{"compound": "a shorted capacitor of wurtzite Zn0.67Mg0.33O (0001) between Ir-ended IrAl(001) electrodes", "system": "8 cation planes thick, ordered alloy with zigzag chains of the rarer cation, CsCl-type IrAl strained to fit the film, abrupt single-domain model", "method": "r²SCAN+rVV10", "remark": "not checked against measurements; the electrode is strained by up to 6.2%; a band edge is near the Fermi level in r2SCAN+rVV10, so carriers may spill into the film", "out-of-plane polarization P_z of the film's central structure, evaluated at zero field with the nonpolar layered hexagonal phase as the reference [μC/cm2]": 84.7, "mid-film electric displacement [μC/cm2]": 86.3}
{"compound": "wurtzite Al0.75Y0.25N(0001) capacitor with short-circuited Mo(110) electrodes", "system": "8 cation planes thick, ordered alloy with zigzag chains of the rarer cation, bcc Mo strained to fit the film, single domain", "method": "r²SCAN+rVV10", "remark": "not checked against measurements; the electrode is strained by up to 5.1%; an interface reacted", "out-of-plane polarization P_z of the film's central structure, evaluated at zero field with the nonpolar layered hexagonal phase as the reference [μC/cm2]": 118.1, "mid-film electric displacement [μC/cm2]": 120.0, "ε_zz at the film center (relative to bulk at the same in-plane lattice) [%]": 0.2}
{"compound": "zero-bias junction of FE Hf0.5Zr0.5O2(001) (Pca2_1) with Ta-terminated TaN(111) on both sides", "system": "10 cation planes thick, ordered alloy, rock-salt TaN strained to fit the film, abrupt single-domain model, polarization counted from cubic fluorite", "method": "r²SCAN+rVV10", "remark": "not checked against measurements; an electrode reconstructed", "out-of-plane polarization P_z of the film's central structure, evaluated at zero field with cubic fluorite as the reference [μC/cm2]": 60.2, "mid-film electric displacement [μC/cm2]": 61.8, "ε_zz at the film center (relative to bulk at the same in-plane lattice) [%]": -0.2}
{"compound": "shorted capacitor of tetragonal (P4mm) BaTiO3 (001) on SrO-ended SrRuO3(001) and under Ir(001)", "system": "17 cation planes thick, ending in TiO2, cubic perovskite SrRuO3 and fcc Ir strained to fit the film, abrupt single-domain model, polarized away from the top interface, reached by spontaneous reversal from the opposite polarity", "method": "r²SCAN+rVV10", "remark": "not checked against measurements; a band edge is near the Fermi level in r2SCAN+rVV10, so carriers may spill into the film", "thickness-direction zero-field polarization of the structure midway through the film [μC/cm2]": 31.3}